DFT results

compound  system  theory  remark  smallest bond length d(Ga–N) [Å]  maximum bond distance r$_{max}$(Ga–N) [Å]  distance from surface Ga to the bonded Al atom of the adsorbate [Å]
clean GaN(10$\bar{1}$0)  surface Ga atom (bonded to 4 N, and to Al of the adsorbate; 1.1 Å below the adsorbate-free surface's top heavy atom) beside reacted AlCl3 (split into AlCl2 (on Ga and N) and Cl (on Ga)), surface coverage 1.01 nm⁻²  r²SCAN+rVV10  other products may be lower  1.87  1.96  2.50